Substitutional Al on the Ni site (site 2 of 2) in Ni2PtIrSi4 (No. 6) (1 in 8) was studied in PBEsol, where its average DOS within approximately ±0.4 eV of the Fermi level equals 0.301 states/eV per atom.

Within PBE+rVV10L, B6N3SbP2 (No. 157) is found to have an average DOS within approximately ±0.4 eV of the Fermi level of 0.061 states/eV per atom.

Substitutional Ta on the Nb site in NbSrKPO6 (No. 216) (1 in 4) was studied in WC, where its average DOS within approximately ±0.4 eV of the Fermi level equals 0.370 states/eV per atom.

Within PBEsol, TlNi2S2 (No. 139) is found to have an average DOS within approximately ±0.4 eV of the Fermi level of 0.915 states/eV per atom.

Within PBEsol, substitutional Cl on the N site (next to 6 Mo) in Mo3WN4 (No. 187) (1 in 16) is found to have an average DOS within approximately ±0.4 eV of the Fermi level of 0.437 states/eV per atom.

A neutral vacancy on the Ti sublattice (next to 3 C and 3 N) in Ti3CN2 (No. 164) (24-atom cell) was studied in AM05, where its average DOS within approximately ±0.4 eV of the Fermi level equals 0.241 states/eV per atom.

Within LAK, substitutional Al on the Si site (site 3 of 5) in SnSi5C3Ge3 (No. 6) (20% Al) (remark: doubtful: the average over energy may be far from the value at the Fermi level itself, and can even change the other way) is found to have an average DOS within approximately ±0.4 eV of the Fermi level of 0.069 states/eV per atom.

Ge substituting for Bi (site 2 of 3) in PtBi2 (P31m) (1 in 18) was studied in r2SCAN, where its average DOS within approximately ±0.4 eV of the Fermi level equals 0.392 states/eV per atom.

Within r2SCAN, Os4LaAs12 (No. 204) is found to have an average DOS within approximately ±0.4 eV of the Fermi level of 0.294 states/eV per atom.

InTi3N4 (No. 221) was studied in PBE, where its average DOS within approximately ±0.4 eV of the Fermi level equals 0.462 states/eV per atom.

A neutral vacancy on the Ir sublattice (site 2 of 2) in IrO2 (iridium oxide) (No. 65) (under +1% of biaxial strain in the (110) plane, 24-atom cell) was studied in r2SCAN, where its average DOS within approximately ±0.4 eV of the Fermi level equals 0.566 states/eV per atom.

Substitutional Ta on the Hf site (site 2 of 3) in ZrHf5 (No. 187) (1 in 20) was studied in PBE, where its average DOS within approximately ±0.4 eV of the Fermi level equals 0.908 states/eV per atom.

TiCoF6 (No. 225) was studied in r²SCAN+rVV10 (remark: not the ground state), where its average DOS within approximately ±0.4 eV of the Fermi level equals 0.493 states/eV per atom, its degree of spin polarisation around E_F equals -100 % and its highest spin moment of any atom equals 2.661 μB.

Substitutional Au on the Pd site in Cu3Pd (No. 123) (under -2% of biaxial strain in the (001) plane, 25% Au) was studied in PBEsol, where its average DOS within approximately ±0.4 eV of the Fermi level equals 0.304 states/eV per atom.

The neutral O interstitial in RuC2 (No. 59) (24-atom cell) was studied in r2SCAN, where its average DOS within approximately ±0.4 eV of the Fermi level equals 0.466 states/eV per atom.

A free-standing 2D crystal of SnNbTa2Te4Se4 was studied in PBEsol, where its average DOS within approximately ±0.4 eV of the Fermi level equals 0.518 states/eV per atom.